First-principles data

Within r2SCAN+rVV10, a S_{Se}^0 center (site 2 of 6) in NbMo3S2Se6 in Cm, monoclinic (24-atom cell) is found to have a density of states within about 0.4 eV of the Fermi level of 0.292 states/eV per atom.

A Ge_{Sb} center in BaRh2Sb in R-3m, rhombohedral (1 in 8) was studied in GGA-PBEsol, where its density of states within about 0.4 eV of the Fermi level equals 0.511 states/eV per atom.